compound; method; remark; result
Zr₅Ge₃ contact to CdTe(110); DFT-r2SCAN; -; interfacial energy 0.52 J m-2
rhombohedral GeSb₂Te₄(0001)/rhombohedral Sb₂Te₂Se(0001); r²SCAN+rVV10; -; "interface separation energy 0.33 J m-2; shortest interfacial contact distance 3.93 Å; interface dipole Δ 0.00 eV"
tetragonal Y₂BiO₂(001)/cubic MgSe(100) Schottky contact; r²SCAN+rVV10 with HSE06 band edges; this method failed a lab check: a barrier's change between two metals on one substrate; "n-type SBH -0.31 eV; p-type SBH 2.85 eV"
Pm-3m Ca3SnO(100) on F-43m SiC(100); r²SCAN+rVV10 with HSE06 band edges; -; "Ev(film) - Ev(substrate) 1.59 eV; Ec(film) - Ec(substrate) -0.39 eV"
BaSn₀.₇₅Zr₀.₂₅O₃/Bi₀.₅Y₀.₅InO₃ heterostructure on a (001) La₀.₅Y₀.₅InO₃ substrate; a dielectric-dependent hybrid with spin–orbit coupling; -; "Ev(first layer) - Ev(second layer) -1.581 eV; calculated bandgap of the first layer 4.949 eV; calculated bandgap of the second layer 4.181 eV"
AlP0.125Sb0.875/InAs0.1875P0.625Sb0.1875 on AlP0.125Sb0.875(001); HSE06 with spin–orbit coupling; -; "Ec(second layer) - Ec(first layer) -0.977 eV; Ev(first layer) - Ev(second layer) 0.165 eV; calculated bandgap of the first layer 1.433 eV; calculated bandgap of the second layer 0.622 eV"
YS on GaN(0001); DFT-r2SCAN; -; interfacial energy 0.75 J m-2
F-43m GaAs(100) on Fd-3m ZnCr2O4(100); r²SCAN+rVV10; -; "shortest interfacial contact distance 1.90 Å; interface dipole Δ -0.43 eV"